non-polar orthorhombic Pbcn polymorph of HfO2 with 3.12 cat.% Sn and uncompensated vacancies on 1.56% of O sites, stress-free, Hf31SnO63 SQS supercell, one configuration by HSE06 on r2SCAN+rVV10 geometries (remark: not checked against measurements) => highest occupied state relative to that of the ferroelectric Pca2_1 phase (anion alignment) -0.29 eV, conduction band minimum relative to that of the polar Pca21 phase (aligned at the anions) 0.15 eV
monoclinic (P21/c) Hf0.5Zr0.5O2 with Y on 6.25% of the cation sites and Ta on 6.25% of the cation sites, stress-free, one quasi-random Hf14Zr14Y2Ta2O64 cell by HSE06 on r2SCAN+rVV10 geometries (remark: not checked against measurements) => highest occupied state relative to that of the ferroelectric Pca2_1 phase (anion alignment) 0.01 eV, conduction band minimum relative to that of the polar Pca21 phase (aligned at the anions) -0.17 eV
antipolar orthorhombic Hf0.5Zr0.5O2 (space group Pbca) in which lanthanum and gallium substitute for 3.12% and 3.12% of the cations, respectively, and 1.56% of the oxygen sites are left empty to compensate, stress-free, Hf15Zr15LaGaO63 SQS supercell, one configuration by HSE06 on r2SCAN+rVV10 geometries (remark: not checked against measurements) => highest occupied state relative to that of the ferroelectric Pca2_1 phase (anion alignment) -0.07 eV, conduction band minimum relative to that of the polar Pca21 phase (aligned at the anions) 0.22 eV
monoclinic (P21/c) Hf0.5Zr0.5O2 with Y on 6.25% of the cation sites, compensating vacancies on 1.56% of the O sites and uncompensated vacancies on 1.56% of the O sites, stress-free, one quasi-random Hf15Zr15Y2O62 cell by HSE06 on r2SCAN+rVV10 geometries (remark: not checked against measurements) => highest occupied state relative to that of the ferroelectric Pca2_1 phase (anion alignment) 0.31 eV, conduction band minimum relative to that of the polar Pca21 phase (aligned at the anions) 0.02 eV
yttrium and niobium co-doped tetragonal-phase ZrO2 (P42/nmc), at 3.12% and 3.12% of cation sites, respectively, stress-free, Zr30YNbO64 SQS supercell, one configuration by HSE06 on r2SCAN+rVV10 geometries (remark: not checked against measurements) => highest occupied state relative to that of the ferroelectric Pca2_1 phase (anion alignment) -0.19 eV, conduction band minimum relative to that of the polar Pca21 phase (aligned at the anions) 0.13 eV
antipolar Pbca-HfO2 with 9.38% of the host cations replaced by beryllium and 4.69% of the oxygen sites left vacant to compensate, stress-free, Hf29Be3O61 SQS supercell, one configuration by HSE06 on r2SCAN+rVV10 geometries (remark: not checked against measurements; the polar phase is strongly distorted; a more distorted form of the stress-free polar phase is lower) => highest occupied state relative to that of the ferroelectric Pca2_1 phase (anion alignment) 0.10 eV, conduction band minimum relative to that of the polar Pca21 phase (aligned at the anions) 0.00 eV
t-phase ZrO2 (space group P42/nmc) with 6.25 cation% Sn, stress-free, Zr30Sn2O64 SQS supercell, one configuration by HSE06 on r2SCAN+rVV10 geometries (remark: not checked against measurements) => highest occupied state relative to that of the ferroelectric Pca2_1 phase (anion alignment) -0.18 eV, conduction band minimum relative to that of the polar Pca21 phase (aligned at the anions) 0.24 eV
ZrO2 in the orthorhombic Pbcn structure with 12.5% Sc and 12.5% Nb substitution on the cation sublattice, stress-free, Zr24Sc4Nb4O64 SQS supercell, one configuration by HSE06 on r2SCAN+rVV10 geometries (remark: not checked against measurements) => highest occupied state relative to that of the ferroelectric Pca2_1 phase (anion alignment) -0.35 eV, conduction band minimum relative to that of the polar Pca21 phase (aligned at the anions) 0.24 eV